Computed values

Al2Si2O7 [C2/c] by r2SCAN -> 3p-projected electron count per Al site in the occupied bands 0.7, occupied Al 3p band center relative to the valence band maximum -4.04 eV, 3p-projected electron count per Si site in the occupied bands 0.9, occupied Si 3p band center relative to the valence band maximum -4.56 eV, 2p-projected electron count per O site in the occupied bands 5.2, occupied O 2p band center relative to the valence band maximum -2.89 eV
Ba4IrGa [C2/c] by r2SCAN -> 4p-projected electron count per Ga site in the occupied bands 3.3, DOS-weighted average of E − EF over occupied Ga 4p states -0.67 eV